{"compound": "DyCuSn", "space_group": "No. 186", "system": "neutral Cu vacancy (V_Cu), Cu-rich", "method": "r2SCAN", "E_form [eV]": 0.89}
{"compound": "B20 RuSi", "system": "neutral Si vacancy (V_Si), Si-rich", "method": "r2SCAN", "E_form [eV]": 2.96}
{"compound": "Ca2CrSbO6", "space_group": "P21/c", "system": "neutral Ca vacancy, Ca-rich", "method": "r²SCAN+U", "E_form [eV]": 8.63}
{"compound": "SrBi2O4", "space_group": "No. 12", "system": "neutral Bi vacancy (V_Bi), Wyckoff 4i, x = 0.1, y = 0, z = 0.81, bismuth-rich growth", "method": "r²SCAN+rVV10", "E_form [eV]": 5.13}
{"compound": "YAlC", "space_group": "No. 63", "system": "neutral Y vacancy (V_Y), Y-rich", "method": "r²SCAN+rVV10", "E_form [eV]": 4.86}
{"compound": "SrMg2Au", "space_group": "No. 63", "system": "neutral Sr vacancy (V_Sr), Sr-rich", "method": "r2SCAN", "E_form [eV]": 2.26}
{"compound": "Zr2Ga3", "space_group": "No. 43", "system": "neutral Zr vacancy (V_Zr), Zr-rich", "method": "r2SCAN", "E_form [eV]": 3.36}
{"compound": "La2Sn2O7", "space_group": "Fd-3m", "system": "neutral Sn vacancy, Sn-rich", "method": "r2SCAN", "E_form [eV]": 11.45}
{"compound": "Ti4VPd", "space_group": "No. 12", "system": "neutral Pd vacancy (Vac_Pd), Pd-rich", "method": "r2SCAN", "E_form [eV]": 2.88}
{"compound": "CaIrO4", "space_group": "No. 4", "system": "neutral Ca vacancy (V_Ca), Ca-rich", "method": "r2SCAN", "E_form [eV]": 8.44}
{"compound": "Ca2Co12P7", "space_group": "No. 174", "system": "neutral Ca vacancy (V_Ca), 1a position, fractional coordinates 0, 0, 0, calcium-rich environment", "method": "r2SCAN", "E_form [eV]": 2.90}
{"compound": "corundum-type Mg4Ta2O9", "system": "neutral O vacancy (V_O), 6f site (0.29, 0, 0.25), under O-rich conditions", "method": "r2SCAN", "E_form [eV]": 6.44}